{"compound": "Sc5In3N8", "space_group": "Pmm2, #25", "method": "PET-OMat-S (machine-learned potential)", "bulk modulus K [GPa]": 180}
{"compound": "L12 Ni3Pd", "space_group": "Pm-3m", "method": "DFT (PBEsol)", "bulk modulus K [GPa]": 215}
{"compound": "rock salt HfN", "system": "in the unit cell of ScN", "method": "DFT (PBEsol)", "remark": "doubtful", "bulk modulus K [GPa]": 309, "measured": "unstrained HfN (rock salt, Fm-3m): bulk modulus = 306 GPa (from single-crystal elastic constants)"}
{"compound": "TiIn3O6", "space_group": "R3, #146", "method": "SevenNet-l3i5 (machine-learned potential)", "bulk modulus K [GPa]": 131}